{"formula": "solid Ti(iPr-amd)(C5Me5)(Et)", "case": "molecular crystal, space group P21/c, 8 formula units per primitive cell", "xc": "rev-vdW-DF2", "mean Ti-N bond length [Å]": 2.070, "mean Ti-C bond length [Å]": 2.344, "shortest intermolecular C-H contact [Å]": 2.65, "shortest intermolecular C-C contact [Å]": 3.27, "shortest intermolecular H-H contact [Å]": 2.19}